Computed values

crystal; case; method; remark; result
bare tetragonal W2N(001), of the β-Mo2N type; reaction aniline → NHPh* + H* (by N-H scission, on the surface's metal atoms), 1.46 nm² surface unit cell; r²SCAN+rVV10; the slab has a lower form; "q_Bader of the reacting N atom at the transition state -1.19 e; q_Bader of the reacting H atom at the transition state 0.04 e"
amorphous Al2O3 surface bearing 7.2 OH groups per nm²; "reaction [C6H6N]* + Ru(tmm)(CO)3 → [C6H6N]Ru(tmm)(CO)2* + CO (Ru(tmm)(CO)3 = tricarbonyl(trimethylenemethane)ruthenium) at a full inhibitor layer of aniline (bound by aniline + OH* → C6H6N* + H2O; 4.5 per nm²), less one molecule per cell,, 1.11 nm² surface unit cell"; r²SCAN+rVV10; "an unconfirmed saddle; one patch of a glass that a learned potential made; the slab has a lower form"; "q_Bader of the reacting N atom at the transition state -1.52 e; q_Bader of the reacting Ru atom at the transition state 0.83 e; q_Bader of the reacting C atom at the transition state 1.12 e"
a-Si3N4 surface at coverages of 4.3 nm⁻² for F and 4.3 nm⁻² for NH; reaction N-H* + MoCl5 → N-MoCl4* + HCl, 1.16 nm² surface unit cell; r²SCAN+rVV10; "one patch of a glass that a learned potential made; the slab has a lower form"; "q_Bader of the reacting N atom at the transition state -1.94 e; q_Bader of the reacting H atom at the transition state 0.41 e; q_Bader of the reacting Mo atom at the transition state 2.14 e; q_Bader of the reacting Cl atom at the transition state -0.49 e"
Ru(0001) (clean surface); "reaction [C6H5N]H* + RuCp2 → [C6H5N]Ru(C5H5)* + CpH (RuCp2 = bis(cyclopentadienyl)ruthenium) at a full inhibitor layer of aniline (bound by aniline → C6H6N* + ½ H2; 1.9 per nm²), 1.57 nm² surface unit cell"; r²SCAN+rVV10; -; "q_Bader of the reacting N atom at the transition state -1.12 e; q_Bader of the reacting H atom at the transition state 0.24 e; q_Bader of the reacting Ru atom at the transition state 0.84 e; q_Bader of the reacting C atom at the transition state -0.22 e"
Cu(111) (clean surface); "reaction C4H4N* + H2O → pyrrole + OH* at a full inhibitor layer of pyrrole (bound by pyrrole → C4H4N* + ½ H2; 4.0 per nm²), 1.48 nm² surface unit cell"; r²SCAN+rVV10; -; "q_Bader of the reacting N atom at the transition state -1.31 e; q_Bader of the reacting O atom at the transition state -1.21 e; q_Bader of the reacting H atom at the transition state 0.59 e"
amorphous Ta2O5 surface bearing 4.7 OH groups per nm²; "reaction [C6H6N]* + Ru(tmm)(CO)3 → [C6H6N]Ru(tmm)(CO)2* + CO (Ru(tmm)(CO)3 = tricarbonyl(trimethylenemethane)ruthenium) at a full inhibitor layer of aniline (bound by aniline + OH* → C6H6N* + H2O; 3.9 per nm²), 1.27 nm² surface unit cell"; r²SCAN+rVV10; "one patch of a glass that a learned potential made; the slab has a lower form"; "q_Bader of the reacting N atom at the transition state -1.26 e; q_Bader of the reacting Ru atom at the transition state 0.89 e; q_Bader of the reacting C atom at the transition state 1.18 e"
bare Mo(110); "reaction [C6H5N]H* + TaCl5 → [C6H5N]TaCl4* + HCl at a full inhibitor layer of aniline (bound by aniline → C6H6N* + ½ H2; 2.6 per nm²), 1.54 nm² cell"; r²SCAN+rVV10; -; "q_Bader of the reacting N atom at the transition state -1.33 e; q_Bader of the reacting H atom at the transition state 0.41 e; q_Bader of the reacting Ta atom at the transition state 2.55 e; q_Bader of the reacting Cl atom at the transition state -0.53 e"
NH2/OH/NH-terminated amorphous Si2N2O (1.7, 3.4 and 3.4 groups/nm², respectively); reaction N-H* + PH2(tBu) → N-PH(tBu)* + H2 (PH2(tBu) = (tert-butyl)phosphine), 1.18 nm² surface unit cell; r²SCAN+rVV10; "one patch of a glass that a learned potential made; the slab has a lower form"; "q_Bader of the reacting N atom at the transition state -1.60 e; q_Bader of the reacting P atom at the transition state 1.37 e"